First-principles data

Q: What does DFT (r2SCAN) give for Ga$_6$Au$_2$LaBa$_3$ [P6/mmm, hexagonal]?
A: The calculated electronic band gap is 0.00 eV.